DFT results

| Formula | Symmetry | Theory | Remark | HfWN2–HfWC2 mixing energy (P-6m2 endmembers as reference) [meV per atom] |
|---|---|---|---|---|
| HfWCN | P31m | optB86b-vdW | doubtful: it includes the strain energy of another functional's geometry | -77.78 |